Calculated properties

- fluorinated monoclinic HfO2(001) with 7.6 × 10¹⁴ bridging F atoms/cm², surface Hf atom (bonded to 4 O and 2 F, and to O of the adsorbate; 1.1 Å below the adsorbate-free surface's top heavy atom) beside adsorbed atomic O, surface coverage 0.95 nm⁻²: r²SCAN+rVV10 (remark: one of several forms of this termination; the surface is metastable, as it has a lower form) shortest Hf-O bond distance 2.03 Å, largest bond length d(Hf–O) 2.16 Å, shortest Hf-F bond distance 2.07 Å, largest bond length d(Hf–F) 2.08 Å, r(Hf_surf–O_ads) 2.24 Å